formula & symmetry & method & remark & calculated band gap [eV] & measured \\
\hline
MgSnAs2 & P-4m2 & HSE06 & - & 0.64 & - \\
RbCrTe2 & R-3m & r2SCANh & - & 0.89 & - \\
InGa6Se10 & No. 155 & HSE06 & - & 2.36 & - \\
Ba16GdSc15O40 & No. 6 & HSE06 & - & 4.15 & - \\
Bi2O3 & P4/nmm & HSE06+D3 & - & 1.03 & Bi2O3 (phase not stated): band gap = 2.8 eV (n-type electrode) \\
Pd3Te2 & No. 63 & r2SCAN+rVV10 & - & 0.00 & - \\
Sr2Pr2O5 & No. 166 & HSE06 & 4f levels left out & 5.06 & - \\
RbIn(CO3)(OH)2 & No. 63 & HSE06 & - & 5.25 & - \\
Na3B4C32 & P2/m & r2SCAN & - & 0.00 & - \\
WFeSi & No. 216 & HSE06 & - & 0.59 & - \\
PbZrO4 & No. 4 & HSE06 & - & 2.72 & - \\
kyawthuite (BiSbO4) & - & G0W0 with spin-orbit coupling & - & 4.43 & - \\
Y7Bi3Te6 & No. 162 & r2SCAN+rVV10 & - & 0.00 & - \\
LiB20N20 & No. 2 & HSE06 & - & 0.00 & - \\
Ti5Hg2Al4 & No. 139 & r2SCAN & - & 0.00 & - \\
Ag3F2 & No. 229 & r2SCAN+rVV10 & - & 0.00 & - \\